Computed values

We ran SG4 on cubic AuCu (Pm3̄m, no. 221) (+2.4% equibiaxial strain in (001)) and found that its calculated energy gap is 0.00 eV.
We ran r²SCAN on cubic TiMo₃ (Fm3̄m, no. 225) (+2% equibiaxial strain in (111)) and found that its volume is 15.9 A^3/atom.
We ran GGA-PBEsol on LiTiRhSn (F-43m) (on the lattice of LiZrRhSn) (remark: doubtful) and found that its hole conductivity effective mass (directional harmonic mean) is 1.036 m_0.
We ran SevenNet-l3i5 (machine-learned potential) on orthorhombic BaSr₃O₃ (Imm2, no. 44) and found that its formation energy from the elements is -2.13 eV per atom.